First-principles data

[a calculation of effective masses (r2SCAN on HSE06+D3's structure, without spin-orbit coupling)] Pd2OBr2 (space group #141): greater of the two carriers' density-of-states masses in r2SCAN = 3.76 mₑ